Computed values

Task: estimate the PBEsol (partly with r2SCAN force constants) + T-matrix and Boltzmann transport result for a W-on-C substitution in 3C-silicon carbide (RTA at 300 K, 1×10²⁰ cm⁻³ defects in the +4 charge state, W displaced on relaxation into an interstitial–vacancy-like pair, without phonon–carrier scattering) (remark: the same calculation in r2SCAN missed its lab check on dopants that give free carriers; the defect's scattering is probably a little low; may not be converged in the phonon mesh).
Answer: frequency at which the cumulative κ_L reaches 50% of its total 1.8 THz and cutoff phonon mean free path for 50% accumulation of κ_lat 890 nm

Task: estimate the r2SCAN + T-matrix and Boltzmann transport result for a P interstitial defect in zinc blende GeSi (modeled as ordered, q = +1 defects at 1E20/cm³, 300 K, single-mode relaxation-time approximation, no phonon scattering by electrons or holes) (remark: this method missed its lab check on dopants that give free carriers; the real, disordered material conducts heat much less well; rough, as an atom is too loosely held to be harmonic).
Answer: frequency at which the cumulative κ_L reaches 50% of its total 1.5 THz and cutoff phonon mean free path for 50% accumulation of κ_lat 1200 nm